We ran r2SCAN+U+rVV10 on MoOCl3 (#14) and found that its shortest Mo–O bond length is 1.65 Å and its shortest Mo–Cl bond length is 2.29 Å. We ran r2SCAN+rVV10 on Rb3Ba2USe6 (C2/m) and found that its principal EFG component Vzz at the Ba site is 6.22 ×10²¹ V/m², its η of the EFG at Ba is 0.07, its magnitude of the Ba quadrupole coupling constant is 35.5 MHz and its highest nuclear quadrupole resonance frequency of barium is 17.8 MHz. We ran r2SCAN on Mg3AlSn2 (#65) and found that its bare conduction-electron plasma energy Ep is 8.44 eV, its minimum unscreened plasma energy over polarizations is 7.52 eV, its energy of the lowest plasmon mode is 13.09 eV, its −Re(ε)/Im(ε) at a wavelength of 633 nm is 0.53, its fraction of incident sunlight absorbed by an opaque specimen is 21 % and its daylight transmission at 10 nm thickness is 14 %. We ran r2SCAN on ScTaRu2 (#123) (remark: metallic, and in good metals electrons carry most of the heat) and found that its bulk modulus divided by modulus of rigidity is 1.87, its longitudinal elastic wave velocity (vl) is 5.59 km/s, its speed of sound (transverse waves) is 3.12 km/s, its mean sound velocity vm is 3.48 km/s, its ΘD is 411 K and its κph,min is 1.0 W/mK.